DFT results

crystal  system  method  remark  thermodynamic transition level ε(0/-2) relative to the 4H-SiC valence band maximum [eV]  E$_{CBM}$ − ε(0/-2) in 4H-SiC [eV]  ε(0/-2) − E$_{VBM}$, a-SiO$_2$ [eV]  E$_c$ − E(0/-2), amorphous SiO$_2$ [eV]
interstitial C near the polar-face SiO$_2$/4H-SiC interfaces, model 3  distance 0.6 Å into a-SiO$_2$ from interface 2 with C-face 4H-SiC (000$\bar{1}$), bonding: 1 C + 1 O (q = +2), 1 C + 1 H + 1 O + 1 Si (q = -2)  HSE06  one site in one model; one charge is only metastable; includes a wider rearrangement of the stack; the defect moves or rebonds away from this site; this method missed its lab check  3.27  -0.13  5.89  1.58